Computed values

Zr3AuC [Cmcm, #63] was studied in vdW-DF3-opt2, where its electronic DOS in a window of about ±0.2 eV centered on the Fermi energy equals 0.614 states/eV per atom.
Within r2SCAN+SOC, La2PtGa [P21/m] is found to have an electronic DOS in a window of about ±0.2 eV centered on the Fermi energy of 0.801 states/eV per atom.
Within r²SCAN, a (110) surface slab of La5CS4 (about 13 Å thick ({210} on the underlying cubic axes), with Gd for the outermost La) is found to have an electronic DOS in a window of about ±0.2 eV centered on the Fermi energy of 0.432 states/eV per atom, a spin polarization near the Fermi level of 8.75 % and a maximum atom-resolved spin moment of 6.904 Bohr magnetons.
the AuAg2In (11-20) surface [P-3m1, #164] (9.1 Å film) was studied in r2SCAN+rVV10, where its electronic DOS in a window of about ±0.2 eV centered on the Fermi energy equals 0.306 states/eV per atom.
Within r²SCAN, the (010) surface of Zr2CrN3 [Immm] (9.0 Å film) is found to have an electronic DOS in a window of about ±0.2 eV centered on the Fermi energy of 0.281 states/eV per atom, a spin polarization near the Fermi level of -10.51 % and a maximum atom-resolved spin moment of 3.112 Bohr magnetons.
the Cr4Ru (100) surface [I4/m, #87] (6.4 Å film) was studied in r²SCAN, where its electronic DOS in a window of about ±0.2 eV centered on the Fermi energy equals 1.028 states/eV per atom.
Within GGA-PBEsol, the alpha-TiPt (110) surface (5.9 Å film) is found to have an electronic DOS in a window of about ±0.2 eV centered on the Fermi energy of 1.057 states/eV per atom.
Within N12, the W2B3 (100) surface [Imm2, #44] (4.5 Å film) is found to have an electronic DOS in a window of about ±0.2 eV centered on the Fermi energy of 0.418 states/eV per atom.
Within HSE, the PtSbTe (001) surface [P213, #198] (13.1 Å film) is found to have an electronic DOS in a window of about ±0.2 eV centered on the Fermi energy of 0.216 states/eV per atom.
Within r²SCAN, a (010) film of Ru2PtGa3 (about 13 Å thick ({110} on the underlying cubic axes), with Fe for the outermost Ru) (remark: doubtful) is found to have an electronic DOS in a window of about ±0.2 eV centered on the Fermi energy of 0.319 states/eV per atom.
Within DFT-LDA, VSCl [C2/m, #12] is found to have an electronic DOS in a window of about ±0.2 eV centered on the Fermi energy of 0.678 states/eV per atom.
Within GGA-PBEsol, the La2Ni2Ga (010) surface [C2/c, #15] (11.0 Å film) is found to have an electronic DOS in a window of about ±0.2 eV centered on the Fermi energy of 0.826 states/eV per atom.